Calculated properties

crystal; symmetry; system; functional; result
Mg3Zn2O5; C2/m; -; PBE; "cell parameter a 10.04 Å; cell parameter along the b axis 3.035 Å; cell parameter along the c axis 7.421 Å; ρ 4.792 g cm⁻³; average distance from each atom to its closest neighbor 2.127 Å; lattice parameter β (conventional cell) 119.6 deg"
tetragonal ZnAl2S4; I-4; Ge substitutional on Al (site 1 of 2), 10% Ge doping; r²SCAN; "cell parameter a 5.327 Å; cell parameter along the c axis 10.38 Å; ⟨d_NN⟩ (dopant site, 4-fold coordination) 2.407 Å; volume change per atom 1.083 %"